Computed values

Calculations on Tl4SnS3 (I4/mcm) with r²SCAN+rVV10 yield a net magnetization of 0.00 Bohr magnetons per atom.